Computed values

compound & symmetry & case & method & remark & result \\
\hline
HfCl4(AsH3) → HfCl3(AsH3) + Cl (gas phase) & - & - & CCSD(T)//ωB97X-D3(BJ) & not checked against measurements & dissociation energy at 0 K 5.12 eV \\
short-circuited Ni(111)/wurtzite Al0.86Sc0.14N(0001)/Ni(111) capacitor & - & 8-cation-layer monodomain film, zigzag-chain ordering of the minority cation, abrupt interfaces, face-centered cubic nickel strained to match & RPBE on r2SCAN+rVV10 geometries & the same calculation in HSE06 missed its lab check & electron barrier height for polarization directed away from the interface 1.81 eV; electron Schottky barrier height with polarization pointing toward the interface 2.07 eV; depth of the valence-band maximum below the electrode Fermi level (P away from the interface) 1.73 eV; hole Schottky barrier height with polarization pointing toward the interface 1.47 eV \\
Si3N4 (amorphous, surface F: 4.3 nm⁻², surface NH: 4.3 nm⁻²) & - & etch step H(g) → H (on the site's neighbour N), with the surface's Si-N parted (the first reaction of H• near the Si-N back bond of (*N)2SiF2; once the site has reacted with 1 HF), near the site: one N that starts bonded to Si at 1.72, Si at 1.74 and Si at 1.77 Å, 1.16 nm² cell & HSE06-D3(BJ)//r2SCAN+rVV10 & not checked against measurements; its edge-sharing tetrahedra may be unusually reactive; one patch of a glass that a learned potential made; one site of one small amorphous model; the surface is metastable, as it has a lower form & ΔE (separated reactants → product) -0.20 eV \\
CH3Cl(ads) → CH3(ads) + Cl(ads) on Si-terminated Mo5Si3(110) & - & - & r2SCAN+rVV10//rev-vdW-DF2 & the same calculation in rev-vdW-DF2 missed its lab check & energy barrier for the surface reaction from the adsorbed initial state 0.33 eV; ETS − E(gas-phase reactant) -0.20 eV \\
reaction HCHO* → HCO* + H* on Al-terminated D023-ZrAl3(110) & - & - & harmonic transition-state theory on r2SCAN+rVV10//rev-vdW-DF2 & the same calculation in rev-vdW-DF2 missed its lab check on barriers & log10(kf/s⁻¹) at 200 °C 2.2; log10(kf/s⁻¹) at 300 °C 4.1; log10(kf/s⁻¹) at 400 °C 5.4; log10 of the backward rate constant in site⁻¹ s⁻¹ at 300 °C and unit coverages 7.2; log10 of the reactive uptake coefficient per gas-surface collision at T = 300 °C 0.0 \\
gaseous Ir(allyl)(CO)3 & - & name: (allyl)tricarbonyliridium & binary-encounter-Bethe (BEB) theory on G0W0 levels//ωB97X-D3(BJ) & not checked against measurements & electron-impact ionisation rate coefficient for Maxwellian electrons at kT = 2 eV 8.5e-16 m³/s; electron-impact ionisation rate coefficient for Maxwellian electrons at kT = 3 eV 5.7e-15 m³/s; electron-impact ionisation rate coefficient for Maxwellian electrons at kT = 5 eV 3.3e-14 m³/s; electron-impact ionisation rate coefficient for Maxwellian electrons at kT = 10 eV 1.6e-13 m³/s \\
amorphous In-Ga-Zn oxide (In:Ga:Zn = 5:1:3) & - & O atom (bonded to 3 In and 1 Zn; 2.56 Å from the defect) at an O vacancy with one H 2.5 Å away (charge -1; as H on metal; the missing O was bonded to 2 In, 1 Ga and 1 Zn; the metals nearest to the vacant site are In at 1.8 Å, In at 1.9 Å, In at 2.7 Å, In at 3.3 Å and Ga at 3.6 Å) & LAK on r2SCAN geometries & such values missed their lab check; a learned potential made the glass; it may ionize in a larger cell; metals trap two of the electrons, and in HSE06 such forms are almost never as stable as charge +1 & electric quadrupole coupling constant C_Q of the O-17 nucleus -1.46 MHz \\
the reaction CCHCHC(C)C* → CCHCHCC* + C* on Ir(211) precovered with 3.7 O per nm² & - & 1.09 nm² cell & harmonic transition-state theory on optB88-vdW//rev-vdW-DF2 & the same calculation in rev-vdW-DF2 missed its lab check on clean surfaces' barriers; the layer rearranges into a higher form than its reference, and a lower one may exist & log10(kf/s⁻¹) at 200 °C -1.5; log10(kf/s⁻¹) at 300 °C 1.2; log10(kf/s⁻¹) at 400 °C 3.0; log10 of the backward rate constant in site⁻¹ s⁻¹ at 300 °C and unit coverages 0.3 \\
GaSb (F-43m) with Ge on 3.12% of the Ga sites (5.5×10²⁰ cm⁻³) & - & periodic array of neutral dopants, at the undoped r2SCAN+rVV10 lattice, no spin-orbit coupling & LAK on r2SCAN geometries & not checked against measurements & shift of the valence band maximum on doping, referenced to the host atomic cores -0.035 eV; valence-band-edge spectral weight after doping 100 %; Ge-projected weight of the valence-band edge 0.6 %; host-core-aligned shift of the conduction band minimum (CBM) with doping -0.104 eV; Bloch spectral weight of the CB edge 96 %; projection of the CBM state onto Ge 4.4 % \\
O_i near the a-Hf0.5Zr0.5O2/a-SiO2 interface & - & 4.0 Å into the amorphous Hf0.5Zr0.5O2 layer from interface #1, charge-+2 geometry bonded to 3 Hf + 1 O, charge--2 geometry bonded to 1 Hf + 1 Si & HISS & one site in one model; the glass itself may hold the carrier; includes a wider rearrangement of the stack; the defect moves or rebonds away from this site; not converged with the cell's size; the same calculation in HSE06 missed its lab check & +2/0 CTL referenced to the VBM of amorphous Hf0.5Zr0.5O2 0.78 eV \\
one adsorbed Au atom on an Ru(10-10) substrate & - & - & transition-state theory on r2SCAN+rVV10 with PBEsol's prefactor & this method missed its lab check on barriers; the slab's magnetism may be an artefact & rate constant k_hop(25 °C) per path, second easiest direction 10 s⁻¹; rate constant k_hop(100 °C) per path, second easiest direction 1800 s⁻¹; rate constant k_hop(250 °C) per path, second easiest direction 660000 s⁻¹; rate constant k_hop(400 °C) per path, second easiest direction 1.8e+07 s⁻¹ \\
bare monoclinic HfO2(-111) & - & C atom (bonded to H, C and S; one of 2 alike) of intact adsorbed thiophene, coverage 0.76 per nm² & HSE06 ΔSCF on r2SCAN+rVV10 geometries & its lab check passed, but had no case like this & C 1s BE (vs. E_vac of the adsorbate-free surface, one-point calibration to experiment) 290.47 eV \\
Mg substituting for Si at the coincidence interface of Si-terminated CoSi2(111) with N-terminated WC-type TaN(0001) & - & substituting on the most compressed Si site, one solute atom per 0.86 nm², matched at 7:12 surface cells, rotated by 10.9°, TaN strained by -2.2% and -2.2% & r²SCAN & not checked against measurements; an idealized interface, with no sites tried inside the TaN; a lower structure may exist; the clean interface may be only metastable & energy of the segregated solute minus that of the solute on a substitutional site in bulk CoSi2 -1.04 eV \\
α-cristobalite SiO2(101) surface with 4.9 single silanol groups per nm² & - & C atom (in C4H10O2Sb; bonded to 2 H, O and C; C-O 1.43 Å, C-C 1.51 Å) of the adsorbed product of the step O-H* + Sb(OEt)3 → O-Sb(OEt)2* + EtOH, adsorption density 0.61 nm⁻² & HSE06 ΔSCF on r2SCAN+rVV10 geometries & its lab check passed, but had no case like this; the product may have lower forms; less sure, as electrons probably drifted into a level that the hole pulls down & C 1s BE (vs. E_vac of the adsorbate-free surface, one-point calibration to experiment) 291.50 eV \\
tetragonal STO & I4/mcm & Ag on the Ti site, charge -3, atom: O with 1 Ti at 1.78 Å, 1 Ag at 2.22 Å and 4 Sr at 2.49 to 3.09 Å, 2.2 Å from the defect & HSE06 ΔSCF on r2SCAN geometries & such values missed their lab check & O 1s binding energy shift with respect to the corresponding site in the pristine bulk -0.37 eV; O 1s BE shift referenced to the mean over O sites in the pristine host -0.37 eV \\
GaAs (gallium(III) arsenide) & - & complex formed by Si on the As site and a Ga monovacancy, charge state -2, C_3v symmetry & RPBE at r2SCAN's lattice & - & average Si–Ga bond length (3 bonds of the defect Si, 64-site supercell, single k-point) 2.425 Å \\
adsorbed titanium cluster of 5 atoms on single-layer MoTe2 & - & before reaction with the surface & r2SCAN+rVV10 & this method missed its lab check; the flat form isn't level & energy of the heaped or upright form relative to the flat-lying form -1.13 eV \\
bare Co(0001) & - & surface Co atom (bonded to 9 Co, and to 2 C and Ru of the adsorbate; 0.1 Å above the adsorbate-free surface's top heavy atom) beside intact adsorbed tricarbonyl(1,3-cyclohexadiene)ruthenium, coverage 1.19 per nm² & RPBE ΔSCF on r2SCAN+rVV10 geometries & its lab check passed, but had no case like this; about the mean of a spin-split line & EB(Co 2p3/2) − EB(substrate Co 2p3/2) -0.03 eV \\
(10-10) facet of LaCl3 & - & reaction La* + 3 Cl* + CH3SH(g) → La vacancy + LaCl2(SCH3)(g) + HCl(g) at a top La atom (originally bonded to 8 Cl), surface area of 1.96 nm² per cell & RPBE//r2SCAN+rVV10 & r2SCAN+rVV10 missed its lab check on which materials etch & energy of the overall reaction per atom removed 3.11 eV \\
Al(acac)Cl adsorbed on Al/Cu-terminated η2-CuAl(001) (axes b < c < a) & - & acac: acetylacetonate & rev-vdW-DF2 & - & longest C–O bond in the adsorbed species 1.51 Å; d_Al–Cl of the adsorbed species 2.12 Å \\
InP (indium(III) phosphide) & - & Os on the In site, N↑ − N↓ equivalent to 0 μB at q = +1 and 1 μB at q = 0 & DD-r2SCAN & such values missed their lab check & reorganisation energy λ for q = +1, starting at the q = 0 equilibrium geometry 0.17 eV; Huang–Rhys factor on the q = +1 potential energy surface, starting from the q = 0 structure 10; effective phonon frequency ħΩ for charge state +1 in the +1/0 configuration coordinate diagram 15 meV; reorganisation energy λ for q = 0, starting at the q = +1 equilibrium geometry 0.17 eV; Huang–Rhys factor on the q = 0 potential energy surface, starting from the q = +1 structure 10; effective phonon frequency ħΩ for charge state 0 in the +1/0 configuration coordinate diagram 15 meV \\
CH3C(CH3)NCCHN* → CH3C(CH2)NCCHN* + H* on Co/Si-terminated CoSi2(110) & - & - & harmonic transition-state theory on r2SCAN+rVV10//rev-vdW-DF2 & the same calculation in rev-vdW-DF2 missed its lab check on barriers & log10(kf/s⁻¹) at 200 °C 2.3; log10(kf/s⁻¹) at 300 °C 3.9; log10(kf/s⁻¹) at 400 °C 5.1; log10 of the backward rate constant in site⁻¹ s⁻¹ at 300 °C and unit coverages 5.3 \\
amorphous ternary oxide containing indium and zinc in a mole ratio of 1 to 5 & - & O atom (bonded to 4 Zn; 3.17 Å from the defect) at an O vacancy (charge 0; the missing O was bonded to 4 Zn; nearest metals Zn at 1.7 Å, Zn at 1.7 Å, Zn at 1.8 Å, Zn at 2.4 Å and Zn at 3.2 Å) & HSE06 on r2SCAN geometries & such values missed their lab check; a learned potential made the glass & electric quadrupole coupling constant C_Q of the O-17 nucleus 2.73 MHz \\
Ta(CH3O)4N* → Ta(CH3O)3N* + CH3O* on the N-terminated ε-TaN(10-11) surface & - & - & r2SCAN+rVV10//rev-vdW-DF2 & this method puts whole depositions too far uphill & ΔEr (each adsorbed species calculated separately) -1.20 eV \\
tungsten-containing Σ = 5 (001) twist boundary in face-centred cubic Rh & - & sitting substitutionally on Rh positions, solute excess counted as 2.77 solute atoms per nm² & r2SCAN + Landauer transport & this method missed its lab check on pure metals' clean boundaries; the solute changed the boundary's structure; may not be converged & increase in resistance-area product over the clean boundary 0.098 fΩ m²; area-specific resistance 0.496 fΩ m²; ⟨R⟩, average electron reflection probability 54.1 %; Landauer conductance per unit cross-sectional area 1.092 ×10¹⁵ S/m² \\
oxidative-addition channel of the gas-phase Ir(acac)(CO)2 + NH3 reaction leading to IrH(acac)(NH2)(CO)2 & - & acac: acetylacetonate & PBE0-D3(BJ)//ωB97X-D3(BJ) & the same calculation in ωB97M-V missed its lab check on transition metals' reaction enthalpies & enthalpy of reaction at 298 K 59.5 kJ mol⁻¹ \\
In2O3 (Ia-3) with Mo on 1.56% of the In sites (4.8×10²⁰ cm⁻³) & - & periodic array of neutral dopants, site beside 6 O, at the undoped r2SCAN lattice, site symmetry -3, no spin-orbit coupling & TASK on r2SCAN geometries & not checked against measurements; another form is close in energy, and other methods may prefer it; dopant states pin the Fermi level, so the carrier count is an estimate & total spin moment per impurity 2.93 μ_B; μ(Mo) 2.54 μ_B; magnetic moment on the nearest neighbors of Mo -0.11 μ_B \\
the reaction Si3H8* → SiH3SiH2* + SiH3* on Si-terminated TaSi2(10-12) precovered with 7.9 Br per nm² & - & 1.53 nm² cell & harmonic transition-state theory on optB88-vdW//rev-vdW-DF2 & the same calculation in rev-vdW-DF2 missed its lab check on clean surfaces' barriers; the surface itself rearranges; an adsorbed state may be short-lived; the layer has a lower arrangement that the search missed; the layer rearranges into a higher form than its reference, and a lower one may exist; may include a further rebuilding of the surface; only an estimate, as no saddle converged & log10 of the backward rate constant in site⁻¹ s⁻¹ at 300 °C and unit coverages 2.4 \\
polar orthorhombic (Pca21) HfO2 with Y on 6.25% of the cation sites and P on 6.25% of the cation sites & - & stress-free, one quasi-random Hf28Y2P2O64 cell, single domain, axis 1 the long one and 3 along the polarization as counted from fluorite & DFT-LDA & not checked against measurements & C44 61 GPa; C55 42 GPa; C66 85 GPa \\
protolytic elimination of CH4 from Nb(CH3)3Cl2 + N2H4 to form Nb(NH2NH)(CH3)2Cl2 in the gas phase & - & - & ωB97M-V//ωB97X-D3(BJ) & this method missed its lab check on transition metals' reaction enthalpies & enthalpy of reaction at 298 K -157.9 kJ mol⁻¹; Gibbs free energy of the products relative to the reactants at 100 °C and 1 bar -144.9 kJ mol⁻¹; Gibbs free energy of the products relative to the reactants at 200 °C and 1 bar -142.4 kJ mol⁻¹; Gibbs free energy of the products relative to the reactants at 300 °C and 1 bar -139.9 kJ mol⁻¹; Gibbs free energy of the products relative to the reactants at 400 °C and 1 bar -137.5 kJ mol⁻¹ \\
O vacancy with added N near the amorphous Al2O3/amorphous InGaZnO4 interface & - & distance from interface 1 into the amorphous Al2O3: 0.6 Å & HISS & one site in one model; a lower structure may be missing; the passivant doesn't stay bonded at the defect; includes a wider rearrangement of the stack; an unsure charge correction; its depth differs with its charge; not checked against measurements & passivation energy with respect to molecular N2 for EF at midgap of amorphous InGaZnO4 (exothermic < 0) 1.08 eV; reaction energy for passivating the defect with NH3 and liberating 3/2 H2, Fermi level at the middle of the amorphous InGaZnO4 band gap (exothermic negative) 2.30 eV \\
MFM capacitor at 0 V (ferroelectric: tetragonal P4mm PbZr0.5Ti0.5O3 (001), both electrodes: Cu (001)) & - & 16 cation planes thick, ending in (Zr,Ti)O2 below and PbO above, ordered alloy, fcc Cu strained to fit the film, single domain, at the bottom electrode & PBEsol on r2SCAN+rVV10 geometries & the same calculation in r2SCAN+rVV10 missed its lab check; an interface reacted; a band edge may be pinned at the Fermi level; includes any change in the interface's bonding & Φn(P away from electrode) − Φn(P toward electrode) 1.02 eV \\